crystal & symmetry & system & measured & theory & result \\
\hline
GaIn3Se3S & #156 & Ge substituting for In (Ge_In) (site 2 of 3), 1-in-12 replacement & - & PBE+D3(BJ) & lattice constant a 3.919 Å; lattice constant c 16.20 Å; mean distance from the doped site to its 4 nearest neighbours 2.593 Å; change in volume per atom -0.443 % \\
NbTi3Si8 & #8 & Mn substituting for Ti (Mn_Ti) (site 1 of 2), 1-in-6 replacement & - & DFT-PBE & lattice constant a 7.054 Å; lattice constant b 7.184 Å; lattice constant c 7.034 Å; mean distance from the doped site to its 10 nearest neighbours 2.614 Å; change in volume per atom -1.007 % \\
tetragonal PbTiO3 & P4mm & - & a = 3.889 Å (macedonite, tetragonal) & DFT-PBEsol & lattice constant a 3.875 Å; lattice constant c 4.191 Å \\
Al3Ni2Co & #164 & - & - & DFT-PBEsol & lattice constant a 4.031 Å; lattice constant c 4.942 Å \\
ordered RuGe0.25Si0.75 & #146 & - & - & DFT-PBEsol & lattice constant a 6.658 Å; lattice constant c 8.254 Å \\
chalcopyrite GaAgTe2 & - & - & a = 6.301, c = 11.96 Å (chalcopyrite, 298 K) & DFT-r2SCAN & lattice constant a 6.362 Å; lattice constant c 12.12 Å \\
Al3AuLa & #107 & In substituting for Al (In_Al) (4-fold site), 1-in-15 replacement & - & DFT-PBEsol & lattice constant a 4.365 Å; lattice constant c 10.87 Å; mean distance from the doped site to its 4 nearest neighbours 2.724 Å; change in volume per atom 1.317 % \\
Ag2Y & #139 & Sc substituting for Y (Sc_Y), 1-in-9 replacement & - & DFT (LDA) & lattice constant a 3.615 Å; lattice constant c 8.965 Å; mean distance from the doped site to its 10 nearest neighbours 2.922 Å; change in volume per atom -1.292 % \\